First-principles data

BeVMn(010) surface (Ama2, orthorhombic), 11.6 Å film by DFT (PBEsol) (remark: doubtful) → nearest-neighbor distance averaged over all atoms 2.259 Å, extent of the slab's atomic coordinates along the surface normal 10.33 Å, shortest interatomic distance 2.147 Å
gamma′-TiCo3(111) surface, 4.1 Å film by DFT (PBEsol) → nearest-neighbor distance averaged over all atoms 2.398 Å, extent of the slab's atomic coordinates along the surface normal 2.139 Å, shortest interatomic distance 2.373 Å
CdTiBrCl5, sheet by DFT (PBEsol) → nearest-neighbor distance averaged over all atoms 2.392 Å, thickness between the outermost atoms 2.912 Å, a-axis lattice constant 6.441 Å, b-axis length 6.450 Å, average nearest-neighbor distance around Cl (CN = 2) 2.484 Å, average nearest-neighbor distance around Br (CN = 2) 2.610 Å
AlTaO4 (aluminum orthotantalate), (001) film, about 10 Å thick, with Te for the outermost O by DFT (PBEsol) → nearest-neighbor distance averaged over all atoms 2.017 Å, thickness between the outermost atoms 11.15 Å, first-neighbor distance from a substitutional site to the film's host atoms 2.605 Å
B2 AuMg(110) surface, 9.2 Å film by DFT (PBEsol) → nearest-neighbor distance averaged over all atoms 2.776 Å, extent of the slab's atomic coordinates along the surface normal 6.954 Å, shortest interatomic distance 2.742 Å
HfNbAlC (P-3m1), (10-10) surface, 5.5 Å film by DFT (PBE) → nearest-neighbor distance averaged over all atoms 2.318 Å, extent of the slab's atomic coordinates along the surface normal 5.588 Å, shortest interatomic distance 2.127 Å
SnGe4STe4 (Cm), (010) surface, 4.2 Å film by DFT (PBE) → nearest-neighbor distance averaged over all atoms 2.706 Å, extent of the slab's atomic coordinates along the surface normal 2.338 Å, shortest interatomic distance 2.415 Å
In2Al2S5O(100) surface (C2, monoclinic), 9.1 Å film by DFT (PBEsol) → nearest-neighbor distance averaged over all atoms 2.194 Å, extent of the slab's atomic coordinates along the surface normal 7.638 Å, shortest interatomic distance 1.880 Å
ordered Ga0.5Al0.5N(11-20) surface (P3m1, trigonal), 4.8 Å film by DFT (PBE) → nearest-neighbor distance averaged over all atoms 1.853 Å, extent of the slab's atomic coordinates along the surface normal 3.273 Å, shortest interatomic distance 1.807 Å
wurtzite indium monoantimonide(11-20) surface, 9.4 Å film by DFT (PBE) → nearest-neighbor distance averaged over all atoms 2.847 Å, extent of the slab's atomic coordinates along the surface normal 7.558 Å, shortest interatomic distance 2.832 Å
ThCr2Si2-type BaRh2As2(101) surface (I4/mmm, tetragonal), 7.7 Å film by r2SCAN meta-GGA → nearest-neighbor distance averaged over all atoms 2.572 Å, extent of the slab's atomic coordinates along the surface normal 6.634 Å, shortest interatomic distance 2.352 Å
VCrAs2(010) surface (Pmc21, orthorhombic), 6.2 Å film by r2SCAN meta-GGA → nearest-neighbor distance averaged over all atoms 2.353 Å, extent of the slab's atomic coordinates along the surface normal 4.416 Å, shortest interatomic distance 2.312 Å
SnSb2Te4 (R-3m, rhombohedral), sheet, 1 layer by rVV10 → nearest-neighbor distance averaged over all atoms 3.098 Å, thickness between the outermost atoms 11.27 Å, a-axis lattice constant 4.385 Å
NiS (nickel sulphide) (Fm-3m, cubic), (001) surface plane, 18.6 Å film by DFT (PBEsol) → nearest-neighbor distance averaged over all atoms 2.199 Å, extent of the slab's atomic coordinates along the surface normal 17.87 Å, shortest interatomic distance 2.139 Å
YBr3 (yttrium tribromide) (C2/m, monoclinic), sheet, 1 layer by PBE+D3(BJ) → nearest-neighbor distance averaged over all atoms 2.797 Å, thickness between the outermost atoms 3.209 Å, a-axis lattice constant 7.064 Å
rutile germanium oxide(001) surface (P42/mnm, tetragonal), 7.2 Å film by DFT (PBEsol) → nearest-neighbor distance averaged over all atoms 1.831 Å, extent of the slab's atomic coordinates along the surface normal 6.111 Å, shortest interatomic distance 1.791 Å
HfTiGe2Si2(110) surface (F222, orthorhombic), 8.6 Å film by DFT (PBEsol) → nearest-neighbor distance averaged over all atoms 2.551 Å, extent of the slab's atomic coordinates along the surface normal 7.840 Å, shortest interatomic distance 2.431 Å
wurtzite GaN (P63mc), (10-10) surface, 11.0 Å film by DFT (PBEsol) → nearest-neighbor distance averaged over all atoms 1.892 Å, extent of the slab's atomic coordinates along the surface normal 9.176 Å, shortest interatomic distance 1.813 Å
Ti2HfCN2(010) surface (Imm2, orthorhombic), 6.5 Å film by DFT (PBEsol) → nearest-neighbor distance averaged over all atoms 2.099 Å, extent of the slab's atomic coordinates along the surface normal 4.428 Å, shortest interatomic distance 2.032 Å
ordered Ga0.75In0.25N(010) surface (Cm, monoclinic), 5.0 Å film by DFT (PBE) → nearest-neighbor distance averaged over all atoms 1.927 Å, extent of the slab's atomic coordinates along the surface normal 3.567 Å, shortest interatomic distance 1.862 Å
MgCuAs(001) surface (P4/nmm, tetragonal), 12.6 Å film by DFT (PBE) → nearest-neighbor distance averaged over all atoms 2.634 Å, extent of the slab's atomic coordinates along the surface normal 10.08 Å, shortest interatomic distance 2.556 Å
TiAl4(001) surface (Immm, orthorhombic), 21.1 Å film by DFT (PBE) → nearest-neighbor distance averaged over all atoms 2.778 Å, extent of the slab's atomic coordinates along the surface normal 19.83 Å, shortest interatomic distance 2.747 Å
CuPt-ordered In0.5Ga0.5As(11-20) surface, 6.2 Å film by DFT (PBEsol) → nearest-neighbor distance averaged over all atoms 2.491 Å, extent of the slab's atomic coordinates along the surface normal 4.810 Å, shortest interatomic distance 2.428 Å
Ag (metallic silver) (R-3m, rhombohedral), (0001) surface plane, 7.1 Å film by r2SCAN meta-GGA → nearest-neighbor distance averaged over all atoms 2.887 Å, extent of the slab's atomic coordinates along the surface normal 4.729 Å, shortest interatomic distance 2.887 Å